Calculated properties

## Nb3LiO8 (C2/c), electron transport
r²SCAN + spin-orbit coupling results
thermoelectric power at 600 K and a carrier density of 1e+18 cm⁻³: -700 μV K⁻¹
thermoelectric power at 600 K and a carrier density of 1e+19 cm⁻³: -502 μV K⁻¹
thermoelectric power at 600 K and a carrier density of 1e+20 cm⁻³: -305 μV K⁻¹
thermoelectric power at 600 K and a carrier density of 1e+21 cm⁻³: -118 μV K⁻¹